First-principles data

| compound | case | functional | remark | integrated IR absorption intensity per cell, summed over both in-plane polarisations [km/mol] |
|---|---|---|---|---|
| bare InP(110) | band of the Mo-P stretch of P bonded to three In and Mo (mixed with the motion of the slab's own bonds; one mode per cell) at the reacting site after the step MoO2Cl2 → MoO2Cl* + Cl*, 1.5 nm² cell | PBEsol | not checked against measurements; the product may have lower forms; rough, from few k-points | 200 |